- (100)-oriented Fe3Ni2 surface in #53, 8.0 Å thick: PBEsol average nearest-neighbor distance ⟨d_NN⟩ 2.355 Å, film thickness measured between the outermost atomic centers 6.041 Å, shortest interatomic distance 2.309 Å
- NbCo9Al2 in P4/mmm, neutral Nb-on-Al antisite, 48-atom cell: HSE06 net spin magnetisation per cell 47.43 μB, maximum atom-resolved spin moment 2.060 μB
- Mg15Bi in #187: AM05+SOC DOS near E_F (about ±0.4 eV) 0.440 states/eV per atom
- (11-20)-oriented BaTaRhO6 surface in #149, 7.9 Å thick: r2SCAN VBM depth below vacuum 5.94 eV
- cubic TiC, Ce_Ti, on 1 of 16 sublattice sites: SOGGA11 DOS near E_F (about ±0.4 eV) 0.194 states/eV per atom
- CaO, Sr_Ca, on 1 of 27 sublattice sites: PBEsol energy of substitution 0.73 eV
- (110)-oriented ScHfIrPd surface in #216, 6.9 Å thick: r2SCAN+SOC electron work function 3.98 eV
- L12 TiRh3, Au_Rh, on 1 of 24 sublattice sites: r2SCAN DOS near E_F (about ±0.4 eV) 0.795 states/eV per atom
- Cu2Al3 in #164: PET-OMat-S (machine-learned potential) cell volume per atom 14.9 Å^3/atom
- (11-20)-oriented GdAl2Si2 surface in #164, 6.3 Å thick: HSE06 electron work function 3.98 eV
- AgCu3Al6 in #156, Sn_Al (site 4 of 6), on 1 of 24 sublattice sites: PBEsol DOS near E_F (about ±0.4 eV) 0.292 states/eV per atom
- Al5P3Sb2 in #44, Al_P[0] (site 2 of 2), 50-site supercell, all Δμ = 0 relative to the elemental phases: mBEEF (remark: doubtful: it includes the strain energy of another functional's geometry) E_f 3.92 eV